First-principles data

H$_{4}$SeSr$_{4}$Te (space group P2/m); DFT-PBEsol (remark: doubtful: it relaxed to a cell whose proportions differ from the given one's by over 8%); m$_{e}$*: 0.40 m₀
Br$_{6}$Ca$_{2}$Hg (space group C2/m); r2SCAN+D3(BJ)-ATM; m$_{e}$*: 0.46 m₀
InO$_{8}$V$_{2}$Y (space group I$\bar{4}$m2); DFT-HSE06; m$_{e}$*: 1.82 m₀
Cs$_{2}$I$_{6}$Th (space group P$\bar{3}$m1); DFT-HSE06 (remark: doubtful); m$_{e}$*: 1.29 m₀
HgMg$_{2}$Se$_{3}$ (space group Cc); rev-vdW-DF2; m$_{e}$*: 0.14 m₀
LiAg3Pb4Te4F4 (space group I-42m); DFT-r2SCAN; m$_{e}$*: 0.28 m₀
Bi$_{3}$S$_{2}$SbSe$_{4}$ (space group Pm); r2SCAN+D3(BJ); m$_{e}$*: 0.16 m₀
Rb2K2HClBr2 (space group P2/m); DFT-PBEsol (remark: doubtful); m$_{e}$*: 0.82 m₀
AlO$_{3}$Si (space group P$\bar{3}$1m); DFT-PBEsol; m$_{e}$*: 1.06 m₀
PtSiS (space group Pca21); DFT-PBEsol; m$_{e}$*: 0.28 m₀
MoO2Cl2 (space group Cc), sheet, 2 layers; r2SCAN+rVV10; m$_{e}$*: 0.96 m₀
ordered W$_{0.5}$Mo$_{0.5}$Te$_{2}$ (space group Cmm2), 2D sheet, 1 layer; rVV10; m$_{e}$*: 0.44 m₀
CoGeMnTi (space group F$\bar{4}$3m); DFT-r2SCAN; m$_{e}$*: 2.25 m₀
Ag2Al2S3Te (space group C2); DFT-PBEsol; m$_{e}$*: 0.19 m₀
GeO$_{6}$Pb$_{2}$Si (space group Fm$\bar{3}$m); DFT-PBEsol; m$_{e}$*: 0.23 m₀
Cd3ZnSTe3 (space group R3m); DFT-PBEsol (remark: doubtful: the gap is so narrow that the bands may be inverted); m$_{e}$*: 0.06 m₀